Relaxed structures from a DFT study of these cases, among others:
- the reaction Ga(NMe2)* + F* + HNMe2(g) → Ga(NMe2)2* + HF(g) at the added Ga atom (originally bonded to 6 F) on GaF3(01-12) with one added GaF3 unit
- the reaction Ga(NMe2)2* + F* → GaF(NMe2)2(g) at the added Ga atom (originally bonded to 6 F) on GaF3(01-12) with one added GaF3 unit
- the reaction Ga* + 3 F* → GaF3(g) at the added Ga atom (originally bonded to 6 F) on GaF3(01-12) with one added GaF3 unit
- the reaction Ga* + 3 F* + 2 HNMe2(g) → GaF(NMe2)2(g) + 2 HF(g) at the added Ga atom (originally bonded to 6 F) on GaF3(01-12) with one added GaF3 unit
- the etch reaction GaF3(s) + 2 HNMe2(g) → GaF(NMe2)2(g) + 2 HF(g) of bulk GaF3 (R-3c)
- gaseous GaF(NMe2)2
- the reaction Ga(NMe2)* + F* + Ga(NMe2)3(g) → Ga(NMe2)2* + GaF(NMe2)2(g) at the added Ga atom (originally bonded to 6 F) on GaF3(01-12) with one added GaF3 unit
- the reaction Ga* + 3 F* + 2 Ga(NMe2)3(g) → 3 GaF(NMe2)2(g) at the added Ga atom (originally bonded to 6 F) on GaF3(01-12) with one added GaF3 unit

They can include metastable forms and reference structures, such as a clean host or a free molecule. Learned potentials proposed many of the starting structures, and made any amorphous part.

A slab (C4F145Ga49H12N2), relaxed in r2SCAN+rVV10 with the first 56 atoms held:
212
Lattice="14.2072 0 0 0.9766 14.1736 0 0 0 32.5" pbc="T T F"
F 6.819 0.623 6
F 13.922 0.623 6
F 3.511 4.167 6.001
F 10.614 4.166 6
F 7.306 7.71 6
F 14.411 7.71 6.001
F 3.999 11.253 6.001
F 11.103 11.253 6
F 2.131 0.551 7.268
F 9.235 0.551 7.268
F 4.355 1.89 7.332
F 11.459 1.89 7.331
F 5.927 4.095 7.269
F 13.031 4.095 7.268
F 1.047 5.433 7.332
F 8.151 5.433 7.331
F 2.62 7.638 7.269
F 9.723 7.638 7.268
F 4.843 8.977 7.332
F 11.947 8.977 7.331
F 6.415 11.182 7.269
F 13.519 11.181 7.269
F 1.536 12.52 7.332
F 8.639 12.52 7.331
Ga 0.254 0.226 7.605
Ga 7.357 0.226 7.605
Ga 4.05 3.77 7.606
Ga 11.153 3.77 7.605
Ga 0.742 7.313 7.606
Ga 7.846 7.313 7.605
Ga 4.538 10.857 7.606
Ga 11.642 10.857 7.605
Ga 3.792 0.278 8.02
Ga 10.896 0.278 8.02
Ga 0.484 3.821 8.02
Ga 7.588 3.821 8.02
Ga 4.28 7.365 8.02
Ga 11.384 7.365 8.02
Ga 0.973 10.908 8.02
Ga 8.076 10.908 8.02
F 7.137 2.047 8.249
F 14.241 2.047 8.249
F 2.252 3.317 8.225
F 9.355 3.317 8.225
F 3.829 5.591 8.25
F 10.933 5.591 8.249
F 6.048 6.86 8.226
F 13.151 6.86 8.225
F 7.626 9.134 8.249
F 14.729 9.134 8.25
F 2.74 10.403 8.226
F 9.844 10.403 8.225
F 4.318 12.678 8.249
F 11.421 12.678 8.249
F 6.536 13.947 8.225
F 13.639 13.947 8.225
F 4.574 3.446 9.466
F 11.674 3.445 9.462
F 1.248 6.998 9.484
F 8.36 6.993 9.464
F 5.071 10.525 9.454
F 12.143 10.562 9.497
F 1.75 14.074 9.461
F 8.853 14.082 9.466
F 3.41 0.886 9.706
F 10.519 0.871 9.711
F 7.209 4.426 9.707
F 14.323 4.4 9.716
F 3.933 7.969 9.712
F 11.028 7.961 9.711
F 7.713 11.523 9.706
F 14.802 11.498 9.711
F 5.759 0.892 10.847
F 2.951 11.51 10.825
F 12.868 0.891 10.867
F 1.015 2.22 10.896
F 8.111 2.249 10.87
F 2.467 4.405 10.866
F 9.562 4.436 10.859
F 4.845 5.777 10.882
F 11.918 5.781 10.877
F 6.269 7.991 10.893
F 1.519 9.314 10.907
F 8.599 9.339 10.868
F 10.063 11.542 10.913
F 5.299 12.875 10.852
F 12.398 12.871 10.916
F 13.373 7.957 10.956
Ga 0.46 0.45 11.215
Ga 7.562 0.475 11.216
Ga 4.272 4.008 11.219
Ga 11.37 4.01 11.213
Ga 8.067 7.559 11.218
Ga 4.749 11.095 11.195
Ga 0.986 7.523 11.265
Ga 11.865 11.096 11.289
Ga 4.02 0.468 11.469
Ga 11.118 0.474 11.481
Ga 0.721 3.991 11.488
Ga 7.82 4.024 11.472
Ga 4.529 7.554 11.485
Ga 11.61 7.557 11.486
Ga 1.211 11.091 11.473
Ga 8.31 11.116 11.473
F 2.214 0.033 11.816
F 9.303 0.066 11.835
F 3.738 2.295 11.846
F 10.82 2.307 11.825
F 6.015 3.591 11.834
F 13.113 3.575 11.83
F 0.429 5.797 11.849
F 7.514 5.85 11.835
F 2.757 7.066 11.793
F 9.792 7.125 11.803
F 4.224 9.388 11.843
F 11.292 9.381 11.826
F 6.496 10.685 11.809
F 13.626 10.654 11.844
F 0.904 12.928 11.825
F 7.997 12.946 11.836
F 0.094 1.038 13.017
F 7.162 1.129 12.981
F 3.902 4.64 12.997
F 10.997 4.639 12.985
F 0.778 8.044 13.032
F 7.78 8.198 13.016
F 4.383 11.759 12.951
F 11.575 11.679 13.087
F 4.56 0.124 13.231
F 11.647 0.163 13.234
F 1.269 3.627 13.246
F 8.348 3.67 13.23
F 8.836 10.78 13.222
F 1.802 10.925 13.226
F 5.052 7.229 13.258
F 11.902 7.192 13.275
F 2.444 0.974 14.386
F 9.524 1.092 14.427
F 11.937 2.436 14.448
F 8.654 5.991 14.398
F 12.261 9.459 14.405
F 6.744 11.7 14.368
F 4.836 2.433 14.502
F 13.392 4.489 14.457
F 6.266 4.566 14.476
F 1.694 5.911 14.516
F 5.375 9.525 14.484
F 13.9 11.834 14.475
F 9.084 13.121 14.491
F 2.984 8.177 14.558
Ga 4.961 11.318 14.622
Ga 0.643 0.709 14.72
Ga 7.729 0.742 14.673
Ga 4.463 4.241 14.688
Ga 11.578 4.23 14.665
Ga 8.262 7.774 14.726
Ga 1.215 7.694 14.861
F 14.8 9.506 14.93
Ga 12.102 11.307 14.854
F 2.008 13.083 14.949
F 13.694 7.029 14.967
Ga 4.236 0.663 15.074
Ga 11.31 0.708 15.075
Ga 1.001 4.215 15.089
Ga 8.084 4.243 15.072
Ga 4.775 7.768 15.116
F 10.061 8.039 15.061
Ga 1.396 11.241 15.116
Ga 8.515 11.343 15.063
Ga 11.968 7.731 15.173
F 3.303 10.834 15.269
F 6.092 0.285 15.398
F 13.181 0.313 15.403
F 2.847 3.751 15.417
F 9.923 3.78 15.353
F 6.626 7.296 15.397
F 8.025 9.485 15.386
F 10.322 10.915 15.352
F 4.793 12.965 15.434
F 11.804 13.085 15.396
F 0.557 2.365 15.495
F 7.587 2.409 15.458
F 4.32 5.916 15.461
F 11.425 5.857 15.508
F 12.682 10.839 16.561
F 3.79 1.166 16.683
F 10.99 1.299 16.69
F 0.611 4.761 16.705
F 7.798 4.874 16.675
F 1.108 8.013 16.723
F 4.516 8.345 16.746
F 8.086 11.849 16.68
N 12.394 8.181 17.032
N 1.117 10.983 17.036
H 13.984 12.649 17.148
Ga 13.973 9.469 17.24
H 10.811 9.619 17.191
H 13.578 6.414 17.325
H 2.771 9.66 17.374
C 11.22 8.779 17.74
C 14.816 12.22 17.697
C 12.774 6.956 17.81
C 2.335 10.562 17.793
H 3.079 11.361 17.775
H 1.419 12.951 17.761
H 11.905 6.304 17.907
H 10.45 8.012 17.854
H 11.527 9.11 18.733
H 14.487 11.977 18.709
H 13.094 7.267 18.805
H 2.041 10.374 18.826
F 13.953 9.494 19.008

A slab (C4F145Ga49H12N2), relaxed in r2SCAN+rVV10 with the first 56 atoms held:
212
Lattice="14.2072 0 0 0.9766 14.1736 0 0 0 32.5" pbc="T T F"
F 6.819 0.623 6
F 13.922 0.623 6
F 3.511 4.167 6.001
F 10.614 4.166 6
F 7.306 7.71 6
F 14.411 7.71 6.001
F 3.999 11.253 6.001
F 11.103 11.253 6
F 2.131 0.551 7.268
F 9.235 0.551 7.268
F 4.355 1.89 7.332
F 11.459 1.89 7.331
F 5.927 4.095 7.269
F 13.031 4.095 7.268
F 1.047 5.433 7.332
F 8.151 5.433 7.331
F 2.62 7.638 7.269
F 9.723 7.638 7.268
F 4.843 8.977 7.332
F 11.947 8.977 7.331
F 6.415 11.182 7.269
F 13.519 11.181 7.269
F 1.536 12.52 7.332
F 8.639 12.52 7.331
Ga 0.254 0.226 7.605
Ga 7.357 0.226 7.605
Ga 4.05 3.77 7.606
Ga 11.153 3.77 7.605
Ga 0.742 7.313 7.606
Ga 7.846 7.313 7.605
Ga 4.538 10.857 7.606
Ga 11.642 10.857 7.605
Ga 3.792 0.278 8.02
Ga 10.896 0.278 8.02
Ga 0.484 3.821 8.02
Ga 7.588 3.821 8.02
Ga 4.28 7.365 8.02
Ga 11.384 7.365 8.02
Ga 0.973 10.908 8.02
Ga 8.076 10.908 8.02
F 7.137 2.047 8.249
F 14.241 2.047 8.249
F 2.252 3.317 8.225
F 9.355 3.317 8.225
F 3.829 5.591 8.25
F 10.933 5.591 8.249
F 6.048 6.86 8.226
F 13.151 6.86 8.225
F 7.626 9.134 8.249
F 14.729 9.134 8.25
F 2.74 10.403 8.226
F 9.844 10.403 8.225
F 4.318 12.678 8.249
F 11.421 12.678 8.249
F 6.536 13.947 8.225
F 13.639 13.947 8.225
F 4.575 3.449 9.467
F 11.678 3.437 9.457
F 1.237 7.005 9.496
F 8.357 6.991 9.462
F 5.069 10.532 9.461
F 12.136 10.555 9.494
F 1.76 14.074 9.458
F 8.853 14.079 9.467
F 3.42 0.883 9.71
F 10.519 0.863 9.714
F 7.21 4.424 9.708
F 14.325 4.425 9.711
F 3.93 7.962 9.716
F 11.025 7.964 9.708
F 7.713 11.516 9.71
F 14.799 11.521 9.698
F 12.871 0.876 10.847
F 2.958 11.518 10.828
F 5.769 0.893 10.862
F 1.018 2.237 10.856
F 8.116 2.244 10.87
F 2.473 4.426 10.861
F 9.565 4.426 10.855
F 4.841 5.785 10.887
F 11.914 5.773 10.865
F 6.265 7.993 10.894
F 1.517 9.314 10.865
F 8.597 9.333 10.874
F 10.06 11.532 10.916
F 5.298 12.878 10.87
F 12.399 12.856 10.919
F 13.37 7.954 10.98
Ga 0.467 0.463 11.206
Ga 7.572 0.469 11.22
Ga 4.275 4.013 11.22
Ga 11.373 3.998 11.206
Ga 8.058 7.555 11.217
Ga 4.753 11.098 11.21
Ga 0.984 7.546 11.284
Ga 11.86 11.082 11.291
Ga 1.21 11.092 11.443
Ga 4.027 0.475 11.478
Ga 11.129 0.459 11.482
Ga 0.727 4.006 11.474
Ga 7.822 4.019 11.471
Ga 11.599 7.544 11.475
Ga 4.526 7.559 11.495
Ga 8.31 11.111 11.48
F 2.217 0.06 11.827
F 9.314 0.058 11.839
F 3.738 2.304 11.842
F 10.837 2.292 11.826
F 6.018 3.591 11.834
F 13.123 3.583 11.816
F 7.511 5.844 11.834
F 2.747 7.09 11.82
F 9.783 7.111 11.793
F 4.222 9.39 11.844
F 11.287 9.362 11.83
F 13.629 10.632 11.802
F 6.499 10.687 11.825
F 0.924 12.926 11.822
F 8.003 12.94 11.842
F 0.439 5.821 11.87
F 0.094 1.121 12.969
F 7.201 1.116 12.991
F 3.917 4.647 12.997
F 10.999 4.61 12.979
F 7.776 8.19 13.019
F 4.396 11.743 12.978
F 0.783 8.156 13.065
F 11.565 11.631 13.089
F 4.566 0.134 13.238
F 11.673 0.132 13.229
F 1.288 3.627 13.221
F 8.353 3.664 13.227
F 1.812 10.776 13.173
F 8.827 10.767 13.235
F 11.878 7.145 13.257
F 5.059 7.242 13.266
F 13.904 11.764 14.274
F 2.489 1.066 14.439
F 11.987 2.389 14.443
F 13.4 4.494 14.424
F 8.658 5.98 14.398
F 12.334 9.394 14.405
F 2.093 13.12 14.406
F 9.578 1.04 14.475
F 4.875 2.444 14.482
F 6.285 4.574 14.502
F 1.691 5.905 14.46
F 2.993 8.187 14.539
F 5.358 9.535 14.52
F 6.75 11.682 14.472
F 9.119 13.087 14.489
Ga 11.599 4.173 14.646
Ga 0.684 0.73 14.65
Ga 7.778 0.713 14.679
Ga 4.478 4.242 14.687
Ga 8.252 7.758 14.726
Ga 4.948 11.331 14.672
Ga 1.243 7.685 14.845
Ga 12.17 11.255 14.845
F 13.696 7.059 14.92
F 10.061 8.022 15.048
Ga 1.44 11.399 14.951
Ga 11.391 0.642 15.089
Ga 4.279 0.684 15.089
Ga 1.011 4.211 15.062
Ga 8.104 4.223 15.074
Ga 11.943 7.67 15.137
Ga 4.771 7.775 15.135
Ga 8.563 11.318 15.083
F 9.944 3.735 15.334
F 0.727 9.588 15.258
F 3.28 10.873 15.315
F 10.388 10.862 15.344
F 13.273 0.225 15.363
F 6.134 0.262 15.385
F 2.855 3.753 15.403
F 6.623 7.293 15.413
F 8.048 9.466 15.403
F 4.78 13.006 15.434
F 11.878 13.025 15.405
F 0.532 2.375 15.452
F 7.618 2.39 15.451
F 11.427 5.81 15.485
F 4.316 5.917 15.454
F 12.865 10.754 16.507
F 1.189 11.85 16.625
F 3.916 1.228 16.703
F 11.098 1.268 16.693
F 0.61 4.764 16.673
F 7.856 4.859 16.681
F 1.097 7.771 16.704
F 8.231 11.818 16.723
F 4.485 8.318 16.768
N 12.348 8.077 17.023
Ga 13.961 9.23 17.171
H 10.88 9.627 17.193
H 13.455 6.261 17.305
C 11.218 8.749 17.732
C 12.683 6.84 17.803
H 10.391 8.042 17.828
H 11.786 6.232 17.923
H 2.174 8.642 18.672
H 11.534 9.039 18.736
H 2.394 10.401 18.716
H 13.042 7.139 18.791
N 14.578 9.739 18.792
H 14.608 11.864 18.979
C 1.788 9.568 19.095
H 13.007 11.122 19.094
C 14.06 10.987 19.343
H 1.913 9.526 20.182
H 14.148 10.952 20.434

A slab (C4F145Ga49H12N2), relaxed in r2SCAN+rVV10 with the first 56 atoms held:
212
Lattice="14.2072 0 0 0.9766 14.1736 0 0 0 32.5" pbc="T T F"
F 6.819 0.623 6
F 13.922 0.623 6
F 3.511 4.167 6.001
F 10.614 4.166 6
F 7.306 7.71 6
F 14.411 7.71 6.001
F 3.999 11.253 6.001
F 11.103 11.253 6
F 2.131 0.551 7.268
F 9.235 0.551 7.268
F 4.355 1.89 7.332
F 11.459 1.89 7.331
F 5.927 4.095 7.269
F 13.031 4.095 7.268
F 1.047 5.433 7.332
F 8.151 5.433 7.331
F 2.62 7.638 7.269
F 9.723 7.638 7.268
F 4.843 8.977 7.332
F 11.947 8.977 7.331
F 6.415 11.182 7.269
F 13.519 11.181 7.269
F 1.536 12.52 7.332
F 8.639 12.52 7.331
Ga 0.254 0.226 7.605
Ga 7.357 0.226 7.605
Ga 4.05 3.77 7.606
Ga 11.153 3.77 7.605
Ga 0.742 7.313 7.606
Ga 7.846 7.313 7.605
Ga 4.538 10.857 7.606
Ga 11.642 10.857 7.605
Ga 3.792 0.278 8.02
Ga 10.896 0.278 8.02
Ga 0.484 3.821 8.02
Ga 7.588 3.821 8.02
Ga 4.28 7.365 8.02
Ga 11.384 7.365 8.02
Ga 0.973 10.908 8.02
Ga 8.076 10.908 8.02
F 7.137 2.047 8.249
F 14.241 2.047 8.249
F 2.252 3.317 8.225
F 9.355 3.317 8.225
F 3.829 5.591 8.25
F 10.933 5.591 8.249
F 6.048 6.86 8.226
F 13.151 6.86 8.225
F 7.626 9.134 8.249
F 14.729 9.134 8.25
F 2.74 10.403 8.226
F 9.844 10.403 8.225
F 4.318 12.678 8.249
F 11.421 12.678 8.249
F 6.536 13.947 8.225
F 13.639 13.947 8.225
F 4.573 3.446 9.467
F 11.673 3.446 9.462
F 1.22 7.02 9.52
F 8.363 6.99 9.459
F 5.072 10.527 9.453
F 12.125 10.575 9.526
F 1.753 14.066 9.454
F 8.853 14.083 9.463
F 3.405 0.886 9.704
F 10.511 0.871 9.708
F 7.212 4.431 9.706
F 14.324 4.4 9.716
F 3.935 7.971 9.709
F 11.036 7.98 9.704
F 7.713 11.533 9.701
F 14.787 11.505 9.701
F 5.753 0.895 10.837
F 12.865 0.885 10.845
F 2.95 11.512 10.799
F 1.017 2.217 10.889
F 8.11 2.254 10.864
F 2.468 4.403 10.867
F 9.567 4.441 10.862
F 4.857 5.774 10.878
F 11.924 5.778 10.866
F 6.271 7.994 10.898
F 1.524 9.299 10.945
F 8.595 9.342 10.85
F 5.29 12.874 10.858
F 12.392 12.865 10.945
F 13.386 7.963 11.022
F 10.066 11.542 10.957
Ga 0.455 0.448 11.201
Ga 7.556 0.48 11.212
Ga 4.272 4.011 11.222
Ga 11.373 4.008 11.216
Ga 8.07 7.562 11.21
Ga 4.742 11.094 11.196
Ga 0.995 7.515 11.347
Ga 11.867 11.091 11.35
Ga 1.21 11.089 11.437
Ga 4.017 0.471 11.468
Ga 11.112 0.475 11.472
Ga 0.721 3.986 11.485
Ga 7.82 4.027 11.469
Ga 4.531 7.552 11.479
Ga 11.611 7.555 11.46
Ga 8.3 11.121 11.461
F 2.209 0.032 11.81
F 9.296 0.072 11.833
F 3.737 2.297 11.846
F 10.817 2.309 11.821
F 6.017 3.592 11.832
F 13.115 3.562 11.824
F 7.518 5.854 11.836
F 2.775 7.035 11.79
F 9.798 7.116 11.78
F 4.213 9.385 11.833
F 13.647 10.641 11.847
F 6.485 10.689 11.803
F 0.906 12.923 11.819
F 7.984 12.952 11.826
F 0.419 5.779 11.87
F 11.29 9.362 11.853
F 0.086 1.033 12.995
F 7.147 1.141 12.971
F 3.901 4.645 13.003
F 11.008 4.636 12.996
F 7.816 8.2 13.005
F 4.365 11.753 12.962
F 0.864 7.957 13.147
F 4.558 0.121 13.226
F 11.662 0.194 13.215
F 1.279 3.631 13.247
F 8.359 3.674 13.225
F 8.777 10.773 13.208
F 1.853 10.93 13.175
F 11.645 11.613 13.157
F 5.029 7.223 13.257
F 11.888 7.154 13.252
F 2.435 0.947 14.376
F 9.511 1.133 14.392
F 13.39 4.511 14.427
F 8.73 5.99 14.385
F 5.324 9.531 14.421
F 6.714 11.696 14.411
F 4.83 2.432 14.485
F 11.946 2.449 14.483
F 6.27 4.558 14.453
F 12.326 9.442 14.477
F 13.896 11.828 14.539
F 9.051 13.126 14.469
Ga 4.927 11.313 14.642
Ga 0.629 0.677 14.693
Ga 7.724 0.75 14.659
Ga 4.465 4.24 14.692
Ga 11.586 4.246 14.684
F 1.665 5.9 14.691
Ga 8.294 7.766 14.714
F 3.008 8.135 14.753
F 0.677 9.538 14.928
F 2.013 13.055 14.922
Ga 11.291 0.716 15.048
F 13.659 7.031 15.02
Ga 1.421 11.249 14.999
Ga 8.489 11.337 15.048
Ga 12.096 11.289 15.025
Ga 4.231 0.664 15.069
Ga 0.987 4.17 15.09
Ga 8.09 4.251 15.059
Ga 1.201 7.697 15.112
Ga 11.942 7.699 15.083
Ga 4.833 7.754 15.117
F 10.081 8.059 15.113
F 10.269 10.84 15.238
F 6.667 7.204 15.298
F 11.68 13.124 15.281
F 6.088 0.293 15.394
F 13.164 0.276 15.371
F 2.85 3.74 15.423
F 9.934 3.796 15.367
F 7.991 9.464 15.375
F 3.273 10.842 15.354
F 4.769 12.97 15.429
F 0.539 2.316 15.453
F 7.587 2.417 15.452
F 4.348 5.904 15.5
F 11.447 5.878 15.556
F 3.802 1.182 16.676
F 10.963 1.245 16.686
F 0.505 4.501 16.736
F 7.784 4.888 16.653
F 4.881 8.382 16.749
F 8.151 11.855 16.685
F 12.324 8.262 16.797
F 1.094 11.065 16.803
N 12.52 11.018 16.949
H 13.79 12.752 16.985
N 0.97 8.106 17.063
H 2.718 9.341 17.124
Ga 13.87 9.602 17.311
H 10.819 9.768 17.367
H 13.79 6.537 17.497
C 13.016 12.288 17.582
C 2.237 8.566 17.706
C 11.294 10.663 17.746
H 10.583 11.488 17.692
H 12.186 12.985 17.68
H 2.921 7.724 17.793
C 14.676 6.99 17.923
H 1.239 6.229 18.009
H 13.413 12.061 18.572
H 2.016 8.946 18.704
H 11.589 10.507 18.784
H 14.45 7.39 18.913
F 13.884 9.688 19.075

A slab (C4F145Ga49H12N2), relaxed in r2SCAN+rVV10 with the first 56 atoms held:
212
Lattice="14.2072 0 0 0.9766 14.1736 0 0 0 32.5" pbc="T T F"
F 6.819 0.623 6
F 13.922 0.623 6
F 3.511 4.167 6.001
F 10.614 4.166 6
F 7.306 7.71 6
F 14.411 7.71 6.001
F 3.999 11.253 6.001
F 11.103 11.253 6
F 2.131 0.551 7.268
F 9.235 0.551 7.268
F 4.355 1.89 7.332
F 11.459 1.89 7.331
F 5.927 4.095 7.269
F 13.031 4.095 7.268
F 1.047 5.433 7.332
F 8.151 5.433 7.331
F 2.62 7.638 7.269
F 9.723 7.638 7.268
F 4.843 8.977 7.332
F 11.947 8.977 7.331
F 6.415 11.182 7.269
F 13.519 11.181 7.269
F 1.536 12.52 7.332
F 8.639 12.52 7.331
Ga 0.254 0.226 7.605
Ga 7.357 0.226 7.605
Ga 4.05 3.77 7.606
Ga 11.153 3.77 7.605
Ga 0.742 7.313 7.606
Ga 7.846 7.313 7.605
Ga 4.538 10.857 7.606
Ga 11.642 10.857 7.605
Ga 3.792 0.278 8.02
Ga 10.896 0.278 8.02
Ga 0.484 3.821 8.02
Ga 7.588 3.821 8.02
Ga 4.28 7.365 8.02
Ga 11.384 7.365 8.02
Ga 0.973 10.908 8.02
Ga 8.076 10.908 8.02
F 7.137 2.047 8.249
F 14.241 2.047 8.249
F 2.252 3.317 8.225
F 9.355 3.317 8.225
F 3.829 5.591 8.25
F 10.933 5.591 8.249
F 6.048 6.86 8.226
F 13.151 6.86 8.225
F 7.626 9.134 8.249
F 14.729 9.134 8.25
F 2.74 10.403 8.226
F 9.844 10.403 8.225
F 4.318 12.678 8.249
F 11.421 12.678 8.249
F 6.536 13.947 8.225
F 13.639 13.947 8.225
F 4.575 3.449 9.467
F 11.678 3.437 9.457
F 1.237 7.005 9.497
F 8.357 6.991 9.462
F 5.069 10.532 9.461
F 12.137 10.554 9.493
F 1.76 14.074 9.458
F 8.853 14.08 9.468
F 3.421 0.883 9.709
F 10.52 0.862 9.715
F 7.21 4.424 9.708
F 14.325 4.424 9.711
F 3.929 7.962 9.716
F 11.025 7.963 9.708
F 7.712 11.516 9.71
F 14.799 11.522 9.698
F 12.871 0.876 10.848
F 2.957 11.518 10.826
F 5.769 0.893 10.862
F 1.019 2.238 10.857
F 8.116 2.244 10.87
F 2.473 4.426 10.861
F 9.565 4.426 10.855
F 4.841 5.785 10.887
F 11.913 5.773 10.866
F 6.264 7.993 10.894
F 1.517 9.314 10.865
F 8.596 9.333 10.873
F 10.059 11.532 10.913
F 5.299 12.878 10.869
F 12.399 12.856 10.919
F 13.369 7.954 10.98
Ga 0.468 0.463 11.206
Ga 7.573 0.469 11.221
Ga 4.274 4.013 11.22
Ga 11.373 3.998 11.206
Ga 8.058 7.555 11.217
Ga 4.753 11.098 11.209
Ga 0.984 7.546 11.285
Ga 11.859 11.081 11.289
Ga 1.209 11.092 11.442
Ga 4.027 0.475 11.478
Ga 11.13 0.459 11.483
Ga 0.727 4.006 11.475
Ga 7.822 4.019 11.471
Ga 11.599 7.544 11.475
Ga 4.526 7.559 11.495
Ga 8.31 11.111 11.479
F 2.218 0.059 11.827
F 9.315 0.058 11.841
F 3.738 2.304 11.843
F 10.837 2.292 11.827
F 6.018 3.591 11.834
F 13.123 3.583 11.816
F 7.51 5.845 11.834
F 2.747 7.09 11.82
F 9.782 7.112 11.793
F 4.222 9.391 11.843
F 11.286 9.363 11.829
F 13.629 10.632 11.801
F 6.499 10.688 11.824
F 0.924 12.926 11.822
F 8.003 12.941 11.841
F 0.439 5.82 11.87
F 0.094 1.121 12.969
F 7.203 1.116 12.992
F 3.916 4.647 12.997
F 10.999 4.608 12.981
F 7.775 8.19 13.019
F 4.396 11.744 12.976
F 0.783 8.154 13.066
F 11.564 11.632 13.085
F 4.568 0.135 13.237
F 11.672 0.135 13.231
F 1.287 3.629 13.222
F 8.353 3.665 13.227
F 1.814 10.776 13.172
F 8.826 10.767 13.233
F 11.877 7.145 13.258
F 5.057 7.243 13.266
F 13.905 11.765 14.271
F 2.49 1.067 14.436
F 13.399 4.493 14.424
F 8.657 5.981 14.4
F 12.334 9.394 14.401
F 2.094 13.119 14.408
F 9.579 1.04 14.486
F 4.875 2.445 14.484
F 11.984 2.389 14.458
F 6.284 4.575 14.499
F 1.689 5.908 14.464
F 2.991 8.187 14.541
F 5.358 9.535 14.517
F 6.75 11.682 14.471
F 9.118 13.087 14.485
Ga 11.597 4.174 14.648
Ga 0.686 0.73 14.65
Ga 7.777 0.713 14.68
Ga 4.477 4.243 14.687
Ga 8.251 7.759 14.725
Ga 4.948 11.331 14.67
Ga 1.241 7.688 14.849
Ga 12.17 11.254 14.839
F 13.694 7.06 14.923
Ga 1.441 11.398 14.949
F 10.06 8.023 15.046
Ga 11.392 0.638 15.096
Ga 4.279 0.684 15.088
Ga 1.01 4.212 15.063
Ga 8.102 4.224 15.074
Ga 11.941 7.671 15.137
Ga 4.77 7.776 15.135
Ga 8.563 11.319 15.081
F 9.942 3.737 15.337
F 0.724 9.589 15.254
F 3.28 10.873 15.314
F 10.388 10.86 15.34
F 13.275 0.223 15.363
F 6.134 0.262 15.387
F 7.615 2.391 15.449
F 2.854 3.755 15.404
F 6.622 7.294 15.412
F 8.047 9.467 15.403
F 4.78 13.006 15.432
F 11.877 13.02 15.402
F 0.533 2.375 15.452
F 11.426 5.811 15.486
F 4.316 5.918 15.455
F 12.866 10.754 16.504
F 1.188 11.841 16.625
F 3.914 1.226 16.703
F 11.104 1.241 16.709
F 0.606 4.765 16.674
F 7.85 4.859 16.681
F 1.093 7.781 16.709
F 8.232 11.823 16.72
F 4.486 8.321 16.768
N 12.344 8.081 17.021
Ga 13.954 9.239 17.174
H 10.871 9.629 17.187
H 13.454 6.268 17.31
C 11.218 8.758 17.733
C 12.679 6.847 17.804
H 10.394 8.05 17.846
H 11.783 6.237 17.923
H 11.545 9.062 18.73
H 13.031 7.149 18.793
H 2.012 8.476 18.832
N 14.531 9.746 18.809
H 2.405 10.204 18.848
H 13.089 11.285 18.973
H 14.76 11.855 19.011
C 1.696 9.447 19.206
C 14.094 11.042 19.319
H 1.75 9.427 20.3
H 14.077 11.002 20.413
